According to DD-PBE0 on HSE06 geometries, Nb on Zr's site next to Sr on Zr's site in monoclinic ZrO2 [P21/c] (charge 0, spin 1/2, about C1 symmetry, nucleus: Zr with 7 O at 2.03 to 2.48 Å, 2.04 Å from the atom with the most spin) (remark: this charge is never the stable one; the isotropic part is numerically unsure by about 3 MHz; the isotropic part lacks core polarization) has a ⁹¹Zr isotropic hyperfine coupling constant of 13.7 MHz.

At the r²SCAN on HSE06 geometries level, the yttrium-yttrium pair (Y_Zr–Y_Zr) in ordered Hf0.5Zr0.5O2 [Pc, #7] (polar orthorhombic phase, Hf and Zr in alternate (001) planes, charge -1, spin 1/2, about C1 symmetry, nucleus: Zr with 7 O at 1.98 to 2.27 Å, 3.09 Å from the atom with the most spin) (remark: this charge is never the stable one; the isotropic part is numerically unsure by about 3 MHz; the isotropic part lacks core polarization; in a test radical the isotropic part was over 25% off the all-electron value) shows a ⁹¹Zr isotropic hyperfine coupling constant of 2.38 MHz.